First-principles data

Cs3PO3S (P21/m) by DFT-r2SCAN -> magnetic moment 0.00 μB per atom
Ag4 Ir1 O4 (I4/m) by DFT-r2SCAN -> magnetic moment 0.00 μB per atom
Ge1 Ti6 Zn1 (P-6m2) by DFT-r2SCAN (remark: the magnetic order is undecided) -> magnetic moment 0.01 μB per atom
As1 Ba1 F1 Zn1 (P4/nmm) by r²SCAN+rVV10 -> magnetic moment 0.00 μB per atom
Co2 Cr3 Ge1 N1 (Fd-3m) by DFT (LDA) (remark: the magnetic order is undecided) -> magnetic moment 0.00 μB per atom
Tl2Ba2CuO6 (I4/mmm) by DFT-r2SCAN -> magnetic moment 0.00 μB per atom
ilmenite-type NiMnO3 (R-3) by r²SCAN+rVV10 -> magnetic moment 0.20 μB per atom; vs measured: saturation moment per atom 0.088 μB (298 K, room temperature, not ground state)
Ba2 Bi1 H1 (P4/nmm) by DFT-r2SCAN -> magnetic moment 0.00 μB per atom
Hg3 Na4 Sn1 (R-3m) by DFT-r2SCAN -> magnetic moment 0.00 μB per atom
Nb1 O4 Tc1 (I4_1md) by DFT-r2SCAN -> magnetic moment 0.00 μB per atom
Co2 O5 Sr2 (Amm2) by r²SCAN+U -> magnetic moment 0.11 μB per atom
Os1 Rh1 Ta2 (P4/mmm) by DFT-PBE -> magnetic moment 0.00 μB per atom